DFT results

Q: What does PBE0-D3(BJ) give for the gas-phase reaction CH2C(NH2)NH2 → CH2CNH + NH3 (remark: not checked against measurements)?
A: The molar enthalpy of reaction at 298 K is 109.1 kJ/mol and the entropy of reaction at 298 K and 1 bar is 158 J/(mol K).

Task: estimate the r2SCAN-D4//PBE0-D3(BJ) result for the gas-phase reaction Zn(C2H5)(dmap) → ZnH(C2H5) + CH3N(CH3)CH2C(CH3)O (dmap: 1-dimethylamino-2-propoxide) (remark: not checked against measurements).
Answer: molar enthalpy of reaction at 298 K 151.9 kJ/mol

Q: What does r2SCAN-D4//PBE0-D3(BJ) give for the gas-phase reaction ZnCl(O2CH) → ZnHCl + CO2 (remark: not checked against measurements)?
A: The reaction enthalpy change, ΔH_rxn (298 K) is 45.5 kJ/mol.

Task: estimate the RPBE//PBE0-D3(BJ) result for the gas-phase reaction SiCl3N(C(CH3)(NCH(CH3)2))(CH(CH3)2) → SiCl3N(C(CH3)(NCHCH3))(CH(CH3)2) + CH3 (remark: not checked against measurements).
Answer: molar enthalpy of reaction at 298 K 253.7 kJ/mol

Task: estimate the PBE0-D3(BJ) result for the gas-phase reaction Rh(thd)(cod) + NH3 → Rh(NH2)(cod) + Hthd (cod: 1,5-cyclooctadiene, thd: 2,2,6,6-tetramethyl-3,5-heptanedionato) (remark: not checked against measurements).
Answer: reaction enthalpy change, ΔH_rxn (298 K) 168.5 kJ/mol and entropy of reaction at 298 K and 1 bar 61 J/(mol K)

Task: estimate the PBE0-D3(BJ)//ωB97X-D3(BJ) result for gas-phase NH3 activation by W(CO)5 through oxidative addition to yield WH(NH2)(CO)5 (remark: the same calculation in ωB97M-V missed its lab check on transition metals' reaction enthalpies).
Answer: enthalpy change from reactants to products at 298 K 15.5 kJ/mol

Task: estimate the ωB97M-V//PBE0-D3(BJ) result for the gas-phase reaction BH2(NEtMe) → BH3 + MeN=CHMe (remark: not checked against measurements).
Answer: reaction enthalpy change, ΔH_rxn (298 K) 238.7 kJ/mol, Gibbs free energy of reaction at 298 K and 1 bar 194 kJ/mol, Gibbs free energy of reaction at 500 K and 1 bar 162 kJ/mol and Gibbs free energy of reaction at 700 K and 1 bar 130 kJ/mol

Q: What does r2SCAN-D4//PBE0-D3(BJ) give for the gas-phase reaction TaI5 + SiH4 → TaHI4 + SiH3I (remark: not checked against measurements)?
A: The reaction enthalpy change, ΔH_rxn (298 K) is 25.9 kJ/mol.

Q: What does ωB97M-V//PBE0-D3(BJ) give for the gas-phase reaction ZnMe(StBu) → ZnMe(SH) + Me2C=CH2 (remark: not checked against measurements)?
A: The reaction enthalpy change, ΔH_rxn (298 K) is 62.3 kJ/mol, the Gibbs free energy of reaction at 298 K and 1 bar is 9 kJ/mol, the Gibbs free energy of reaction at 500 K and 1 bar is -29 kJ/mol and the Gibbs free energy of reaction at 700 K and 1 bar is -67 kJ/mol.

Q: What does CCSD(T)//ωB97X-D3(BJ) give for the bimolecular gas-phase abstraction step SiH3 + MoOF4 → SiH3F + MoOF3 (remark: the same calculation in ωB97M-V missed its lab check on transition metals' reaction enthalpies)?
A: The enthalpy change from reactants to products at 298 K is -200.8 kJ/mol.

Task: estimate the ωB97M-V//PBE0-D3(BJ) result for the gas-phase reaction SeH(NiPr2) → SeH2 + iPrN=CMe2 (remark: not checked against measurements).
Answer: reaction enthalpy change, ΔH_rxn (298 K) -11.5 kJ/mol, Gibbs free energy of reaction at 298 K and 1 bar -64 kJ/mol, Gibbs free energy of reaction at 500 K and 1 bar -100 kJ/mol and Gibbs free energy of reaction at 700 K and 1 bar -135 kJ/mol

Q: What does PW6B95-D3(BJ)//ωB97X-D3(BJ) give for the gas-phase ligand substitution of Co(CH2CHCH2)(CO)3 with SiH3N(CH3)2, giving Co(N(CH3)2)(CO)3 and releasing SiH3CH2CHCH2 (remark: not checked against measurements; a ground state's spin is unsure)?
A: The enthalpy change from reactants to products at 298 K is 99.9 kJ/mol.